At the MACE-MPA-0 (machine-learned potential) level, bismuth substituting for mercury in Hg₃AsS₄Br (space group P6₃mc) (1 of 12 replaced) shows a substitutional energy of 0.19 eV. At the GGA-PBEsol level, a (100) slab of IrTiSr (space group P4/nmm) (4.3 Å thick layer) shows an electronic DOS in a window of about ±0.2 eV centered on the Fermi energy of 1.057 states/eV per atom. At the r²SCAN+D3(BJ) level, bismuth substituting for tellurium (next to 4 Cd) in Cd₃Mg₃Se₄Te₂ (space group P3m1) (1 of 8 replaced) shows a substitutional energy of 1.91 eV. At the r²SCAN level, the (001) surface of MnFe2 (space group Fmmm) (11.9 Å film) shows an electron work function of 4.99 eV.